First-principles data

| Formula | Space group | System | Functional | Average lattice thermal conductivity at 300 K for a grain size of 50 nm (BTE, machine-learning potential) [W/(m K)] |
|---|---|---|---|---|
| As2 Sr1 Th1 | Fd-3m | temperature: 300, grain: 50 | Boltzmann equation in PET-MAD, on a structure that the potential relaxed and DFT didn't | 1.83 |
| O7 Pt2 Y2 | Fd-3m | temperature: 300, grain: 50 | Boltzmann equation in PET-MAD, on a structure that the potential relaxed and DFT didn't | 6.33 |
| Ba1 Cu2 O2 | I4₁/amd | temperature: 300, grain: 50 | Boltzmann equation in PET-MAD, on a structure that the potential relaxed and DFT didn't | 1.82 |
| Pb2TiO6 | Pbcn | temperature: 300, grain: 50 | Boltzmann equation in PET-MAD, on a structure that the potential relaxed and DFT didn't | 2.71 |